Simulation summary

## Ag<sub>3</sub>Au<sub>8</sub> (100) surface [C2/m, No. 12], 8.8 Å thick
PET-OMat-S (machine-learned potential) results
surface energy γ: 0.9 J m⁻²

## RuNi<sub>3</sub>Ir<sub>12</sub> [Immm, No. 71]
r2SCAN meta-GGA results
density of states within about 0.4 eV of the Fermi energy: 1.114 states/eV per atom
E<sub>mix</sub> (ref. Ir<sub>3</sub>Ni and Ir<sub>3</sub>Ru, both I4/mmm): 5.970 meV atom⁻¹

## Sc<sub>2</sub>AsSb [P6<sub>3</sub>/mmc, No. 194], substitutional tin on the antimony site (SnSb), 1 out of 8
HSE06 hybrid DFT results
density of states within about 0.4 eV of the Fermi energy: 0.187 states/eV per atom

## MnTi₃C₂As₂ [P3m1, trigonal], neutral arsenic self-interstitial (Asᵢ), 32-atom host supercell
r2SCAN meta-GGA results
density of states within about 0.4 eV of the Fermi energy: 0.402 states/eV per atom
spin polarization near the Fermi level: 6.87 %
net spin magnetization integrated over the cell: 7.599 Bohr magnetons
maximum spin magnetic moment on a single atom: 2.553 Bohr magnetons

## Au4In3Sb [Pmm2], Hg substituting for Au (next to 2 Au, 3 In and 4 Sb), 1 in 16
PET-MAD-S 1.6 (machine-learned potential) results
substitutional energy: 0.5 eV

## Ti<sub>5</sub>RbSe<sub>8</sub> [C2/m, No. 12], neutral selenium vacancy (VSe) (site 1 of 4), 28-atom cell, chemical potentials of the pure elements
SevenNet-0 (machine-learned potential) results
formation energy: 2.9 eV

## TiHfSiGe (010) surface [P2<sub>1</sub>/m, No. 11], 3.7 Å thick
r2SCAN meta-GGA results
average nearest-neighbor distance: 2.580 Å
slab thickness between the outermost nuclei: 2.260 Å
min. internuclear distance: 2.402 Å

## AlSb (100) surface [P4<sub>2</sub>/mnm, No. 136], 18.7 Å thick
PBEsol+D3(BJ) results
ionization potential: 5.0 eV
measured: AlSb (F-43m): ionisation energy 5.2 eV

## KNa2YCl6 [R3], neutral Cl vacancy (site 1 of 2), 30-atom cell, from the pure elements
DFT-LDA results
remark: doubtful: it includes the strain energy of another functional's geometry
formation energy: 4.8 eV

## Sc<sub>2</sub>S [P6<sub>3</sub>/mmc, No. 194]
HSEsol results
computed energy gap: 0.0 eV

## Rh<sub>2</sub>SrO<sub>6</sub> [P-31m, No. 162]
DFT-LDA results
remark: doubtful: it includes the strain energy of another functional's geometry
heat of formation: -1.6 eV per atom

## AlCuCe [P-62m, No. 189]
PBEsol+SOC results
density of states within about 0.2 eV of the Fermi energy: 2.654 states/eV per atom
maximum spin magnetic moment on a single atom: 0.333 Bohr magnetons
largest absolute orbital contribution to an atom's magnetic moment: 0.240 Bohr magnetons